formula	symmetry	system	method	remark	result
bixbyite In2O3	Ia-3	W on In's site, on the 24d site with 6 O neighbours at a mean 2.19 Å, in the growth that favours it most, with chemical potentials relative to the elements of -0.2 eV for W and -0.02 eV for In	r²SCAN with HSE06 band edges	a lower state may be missing; not checked against measurements	formation energy E_f of the defect with charge +3 for a Fermi level at the top of the valence band -7.71 eV; defect formation energy E^f for a mid-gap Fermi level -3.80 eV
polar o-phase (Pca21) Hf₀.₇₅Zr₀.₂₅O₂ containing uncompensated O vacancies at a site concentration of 1.56%	-	stress-free, single Hf₂₄Zr₈O₆₃ special quasirandom structure, collective polarization reversal through the Pbcm intermediate with oxygen crossing the cation planes	HSE06 on r²SCAN+rVV10 geometries	not checked against measurements	polarisation switching barrier 183.5 meV per formula unit
[Ta(H₃SiO₄)(OH)₄(H₂O)] in water	-	distorted octahedral, singlet, ligand bound by 1 O, protonated at O ×3; ligand, in any protonation state: silicate	B3LYP-D4/C-PCM with no outer waters	-	O–H bond length for the most positively charged H 0.971 angstrom; vibrational zero-point energy 324.6 kJ mol⁻¹; CN of Ta 6
fluorine diffusion from below toward the Mo(110) surface	-	1.8 F atoms/nm², from its most stable site 2.15 to 4.3 Å deep to that on the surface	rev-vdW-DF2	not checked against measurements	overall barrier height excluding zero-point energy 0.84 eV; ZPE correction to Ea -0.02 eV; pre-exponential factor at 300 °C 6.9e+12 s⁻¹
reaction SiN(CH3)2* → N(CH3)2* + Si* on Ru/Si-terminated CsCl-type RuSi(110)	-	-	harmonic transition-state theory on rev-vdW-DF2	this method missed its lab check on barriers	log10 k_fwd (s⁻¹) at 200 °C -0.7; log10 k_fwd (s⁻¹) at 300 °C 1.5; log10 k_fwd (s⁻¹) at 400 °C 3.1; log10 kb (s⁻¹ per site, unit coverages) at 300 °C 11.5
amorphous In-Zn oxide (In:Zn = 1:2)	-	O atom (bonded to 3 In and 1 Zn; 3.31 Å from the defect) at interstitial H (charge +1; as a hydroxyl; nearest metals Zn at 2.5 Å, Zn at 2.6 Å, In at 2.6 Å, In at 2.6 Å and Zn at 2.8 Å)	LAK on r²SCAN geometries	such values missed their lab check; a learned potential made the glass	¹⁷O C_Q 1.88 MHz
fcc Ir(100) with one adsorbed Ir atom per cell	-	surface area per cell: 118 Å²	DFT-r2SCAN	not checked against measurements	k∥-conserving fraction of electron reflection 0.71; R_inter (fraction of electrons reflected into another band) 0.27
amorphous multicomponent oxide with In, Ga and Zn cations in a mole ratio of 1:1:2	-	Zn atom (bonded to 4 O; 3.59 Å from the defect) at interstitial H (charge +1; as a hydroxyl; nearest metals Zn at 2.3 Å, Zn at 2.5 Å, Ga at 2.5 Å, In at 2.9 Å and Ga at 3.0 Å)	LAK on r²SCAN geometries	such values missed their lab check; a learned potential made the glass; the sign means little, as η is near 1	⁶⁷Zn NQCC (C_Q) 23.4 MHz
product complex (PC) for the ligand exchange MoOF₄(g) + AlH₃(g) → MoH(O)F₃(g) + AlH₂F(g)	-	S = 0	ωB97M-V//ωB97X-D3(BJ) (ωB97X-V for some structures)	not checked against measurements	H_rel (298 K, separated reactants as zero) -243.4 kJ mol⁻¹
interstitial La solute atom in organically modified silicate glass (SiCOH) with two methyl groups to every three Si	-	in charge state +1, mean value across supercells	r²SCAN+rVV10 on r²SCAN geometries	not checked against measurements; the glass is a bond-switching model; charge or spin leaves the guest in some cells; a saddle is unconfirmed; a lower path may be missing	barrier for 10 Å migration out of its deepest site 3.78 eV
strained Si₀.₅Ge₀.₅(001)-(2×1):H, lattice-matched in plane to Si (−2.0%), with the reaction site excluded from the H coverage	-	reaction Cl* + H* → HCl(g) (recombinative desorption) at the two atoms of one dimer (Ge-Cl and Ge-H), 2.36 nm² supercell	rev-vdW-DF2//r²SCAN+rVV10	r2SCAN+rVV10 missed its lab check on barriers; one random arrangement of the alloy	ΔE‡ 1.53 eV; backward barrier from the adsorbed products 0.05 eV; Ea,overall incl. desorption (largest energy increase from any state to a later one) 1.72 eV
c-Si	-	Bi substitutional paired with the Si self-interstitial, charge -1, atom: Si with 3 Si at 2.28 to 2.34 Å and 1 Bi at 2.52 Å, part of the defect	r²SCAN ΔSCF	such values missed their lab check; one k-point can split like atoms by about 0.3 eV; the frozen core may make Si's shifts 10 to 20% too large	ΔBE(Si 2p) vs. defect-free bulk -0.73 eV; initial-state contribution to the Si 2p core-level shift relative to the perfect crystal -0.54 eV; core-hole screening component of the silicon 2p XPS chemical shift vs. the defect-free crystal -0.19 eV
amorphous In-Ga-Zn oxide (In:Ga:Zn = 4:2:3)	-	defect-free, quenched sample 4	LAK ΔSCF on r²SCAN geometries	such values missed their lab check; a learned potential made the glass	shift in the average binding-energy separation (O 1s minus In 3d) with respect to crystalline In₂O₃ 0.08 eV; shift in mean XPS binding energy difference (O 1s − Ga 2p), referenced to crystalline β-phase Ga₂O₃ -0.34 eV; shift in the average binding-energy separation (O 1s minus Zn 2p) with respect to crystalline ZnO -0.34 eV
bare (0001) surface of α-Al₂O₃	-	ordered monolayer of the alcohol C10H5F17O (R-OH → RO* + H*, R = 1H,1H,2H,2H-perfluorodecyl, H* on a surface anion), areal density 2.04 nm⁻², 2-molecule supercell	rev-vdW-DF2	this kind of calculation missed its lab check; a surface atom has sunk, which raises the work function, and another form may be as low	monolayer thickness (top atom of the uncoated surface to top atom of the molecules, excluding H) 9.8 angstrom
fcc iridium (110) surface beneath a thin melt-quenched layer of TiN	-	layer with 45 atoms nm⁻², mean of 2 structures, cell cross-section 125 Å²	PBEsol + Boltzmann transport	the same calculation in r2SCAN missed its lab check; a learned potential made the layer; so thin a layer can crystallize, which makes the result depend on the cell	diffusivity of surface scattering, 1 - p (0 if perfectly specular) 0.678; direction-averaged (ρ − ρ_bulk)·d per surface of a thick film 4.71 μΩ cm nm; thickness-normalized surface resistivity contribution, Δρ·t per surface, thick film, [1-10] current direction 3.79 μΩ cm nm; thickness-normalized surface resistivity contribution, Δρ·t per surface, thick film, [001] current direction 5.62 μΩ cm nm
wurtzite AlN	P63mc	B on Al's site, neutral, 1e20 defects/cm³, averaged over directions	HSE06 (partly with r²SCAN force constants) + T-matrix and Boltzmann transport	the same calculation in r2SCAN missed its lab check	phonon thermal conductivity degradation (T = 300 K) 24 %; defect-induced thermal resistivity at 300 K 0.95 m K/kW